Simulation summary

CHGNet 0.3.0 (machine-learned potential) gives Zr2PdSi2 (space group Immm) an atomic volume of 17.1 Å³/atom. BEEF-vdW gives HfCuGa2 (space group Cmcm) an atomic volume of 16.3 Å³/atom.